Calculated properties

[HSE] AgTiO3 (Cmmm): net magnetic moment μ = 0.00 μB per atom
[r²SCAN] CoSc2VN4 (Cmcm): cell volume per atom = 10.2 A^3/atom
[r²SCAN] CoVN2 (Pna21): cell volume per atom = 10.7 A^3/atom
[r²SCAN] Ag3CuF6 (P21/c): modulus of elasticity in shear = 11 GPa, E = 31 GPa
[r2SCAN with independent particles and G0W0's gap] Ba2YGaTe5 (Cmc21), gap: G0W0, wavelength: 589, thickness: 500: variation of the optical absorption onset with polarisation = 0.05 eV, absorption coefficient at 589 nm = 3.28 per μm, theoretical maximum solar cell efficiency for a film 500 nm thick = 27.5 %, ε∞ (IPA) = 6.76
[r2SCAN+rVV10] BaZnTi2N4 (Pc): cell volume per atom = 13.6 A^3/atom
[r2SCAN+rVV10] Bi2PtO6 (P312): cell volume per atom = 13.8 A^3/atom
[r²SCAN] Cs4CI3 (R-3m), (11-20) slab: γ_surf = 0.13 J m-2
[r2SCAN+DMFT at 600 K with a fixed double counting, paramagnetic] Mo2Mn3Si (P63/mmc), double counting: fixed, bands: r2scan, kelvin: 600: energy gap from paramagnetic DMFT = 0.0 eV, long-lived local magnetic moment (DMFT) = 0.98 Bohr magnetons, DMFT local moment μ_loc (instantaneous) = 2.15 Bohr magnetons
[PBEsol+DMFT at 600 K, paramagnetic] ZnCr2TiN2 (P63/mmc), double counting: following, bands: pbesol, kelvin: 600: energy gap from paramagnetic DMFT = 0.0 eV
[GGA-PBEsol] CrRu4Ga3 (I4/mmm), (001) slab: γ_surf = 2.50 J m-2
[r2SCAN+rVV10] Fe3CrC2O4F12 (Cm): bulk elastic modulus = 73 GPa
[r2SCAN+U] BiFe2SbO6 (R3): formation energy per atom = -1.52 eV/atom
[r²SCAN] Na2In3Bi3 (P3m1): formation energy per atom = -0.24 eV/atom
[r2SCAN+rVV10] Cu2ZnAs2 (P42/nmc): ρ_calc = 6.44 g/cm3, energy relative to the most stable decomposition products = 143 meV atom⁻¹, cohesive energy Ec = 3.19 eV/atom, DOS at the Fermi level = 0.45 per eV per atom
[r²SCAN] La3B2 (P4/mbm): net magnetic moment μ = 0.00 μB per atom
[r²SCAN] Pd3Ga2O6 (C2/m): formation energy per atom = -1.20 eV/atom
[r2SCAN+rVV10] NiAs-type CoSe (P63/mmc): ρ_calc = 7.43 g/cm3, cohesive energy Ec = 4.08 eV/atom, DOS at the Fermi level = 0.497 per eV per atom; vs expt.: density = 7.65 g/cm³ (NiAs type), cohesive energy = 721 kJ/mol (heats of formation)
[r²SCAN] Ba4CuInBi4 (P21): cell volume per atom = 38.8 A^3/atom
[r²SCAN] Ni5SiB2 (I4/mcm), (110) slab, spin-unpolarized: γ_surf = 2.07 J m-2
[r²SCAN] Hf6Nb2Mn11 (P-6m2) (remark: the magnetic order is undecided): net magnetic moment μ = 0.11 μB per atom
[r²SCAN] Mn4CoGa (P42/mmc), (001) slab: γ_surf = 1.60 J m-2
[HSE06+D3] PdCrSe3 (P2/m): cell volume per atom = 19.4 A^3/atom
[r²SCAN] YNi3Al4O12 (Im-3): modulus of elasticity in shear = 145 GPa, E = 361 GPa